We ran rev-vdW-DF2//r2SCAN+rVV10 on the etch step (*O)3Si(CF3) + HF(g) → (*O)3SiF + CHF3(g) (HF replacing CF3) on α-cristobalite SiO2(101) with 4.9 single silanols per nm² (1.63 nm² cell) (remark: r2SCAN+rVV10 missed its lab check on barriers) and found that its ΔE‡ relative to the adsorbed reactants is 2.33 eV, its ΔETS vs. isolated reactants is 1.72 eV and its backward barrier from the surface-bound products is 3.65 eV.